First-principles data

When a regular C-C bond near the SiO2/4H-SiC interface (polar faces, model 4) (1.1 Å into the 4H-SiC from interface 1, the Si face, (0001), of 4H-SiC against SiO2, at a site bonded to 1 C + 3 Si) is calculated with DFT-r2SCAN (remark: one site in one model; a metastable level in HSE06; the defect moves or rebonds away from this site; the same calculation in HSE06 missed its lab check), the (+2/+1) charge transition level above the VBM of 4H-SiC is 0.67 eV.